Computed values

With optB86b-vdW, we obtain for rhombohedral InGa₂B₂As₅ (space group R3m, rhombohedral) (at 6 GPa) a calculated VBM–CBM gap of 0.00 eV. Calculations on orthorhombic CdSn₃O₄ (space group Amm2, orthorhombic) (-1% biaxial strain in the (001) plane) with HSE06+D3(BJ) yield a cell volume per atom of 16.0 Å^3/atom. With r²SCAN+rVV10, we obtain for orthorhombic NaIn₂Br₃ (space group Immm, orthorhombic) a calculated smallest direct gap of 1.802 eV. Calculations on BaLiBSe3 (space group C2/m) (at 6 GPa) with HSE yield a calculated smallest direct gap of 2.089 eV. Calculations on BC8 Si (at 6 GPa) with LDA yield a min. optical phonon freq. at Γ (imag. as negative) of 132.0 cm^-1. With GGA-PBEsol, we obtain for hexagonal Ti₆GaSn₂ (space group P6̄2m, hexagonal) a cell volume per atom of 17.7 Å^3/atom. Calculations on rhombohedral ZnSi (space group R3̄m, rhombohedral) (on the lattice of ZnAl) with r²SCAN yield a mean nearest-neighbour (NN) spacing of 2.754 Å and an average distance from the Si site to its 12 nearest neighbors of 2.785 Å. Calculations on monoclinic Ag₂CO₃ (space group P2₁/m, monoclinic) (at 4 GPa) with GGA-PBEsol yield a G_VRH of 21.33 GPa, an isotropic Young's modulus in the Voigt–Reuss–Hill (VRH) scheme of 59.55 GPa, a polycrystalline Poisson's ratio ν (Hill average) of 0.396, an aggregate compressional wave velocity VP of 4.323 km s⁻¹ and a speed of sound (shear waves, polycrystal) of 1.796 km s⁻¹. Calculations on TiAuIn (space group P63/mmc) with HSE yield a calculated VBM–CBM gap of 0.00 eV. With r²SCAN+rVV10, we obtain for orthorhombic Hf₂ZrTiO₈ (space group Cmm2, orthorhombic) (+1.2% biaxial strain in the (001) plane) a cell volume per atom of 12.2 Å^3/atom. With GGA-PBEsol, we obtain for tetragonal GaAl₄N₂Sb₃ (space group I4̄m2, tetragonal) (remark: without LO-TO splitting) a maximum zone-center phonon frequency (no LO-TO splitting) of 527 cm^-1. Calculations on monoclinic Bi₂Te₅ (space group C2/m, monoclinic) with HSE06+D3(BJ) yield a cell volume per atom of 32.5 Å^3/atom.